Crystal	Space group	Theory	Electrons per atom (filled shells, W 5d)	Band centre from the Fermi level (filled shells, W 5d) [eV]
WBe12	I4/mmm	r²SCAN	4.9	-2.92